Simulation summary

Compound	Space group	Case	Theory	Remark	Result
KYTe2 (10-10) surface	R-3m, no. 166	d_slab = 12.8 Å	HSE06	doubtful	electron work function 4.34 eV
Pb5Se2Te3 (11-20) surface	R-3m, no. 166	d_slab = 8.9 Å	MS1	doubtful: it includes the strain energy of another functional's geometry	surface energy per unit area 0.24 J m-2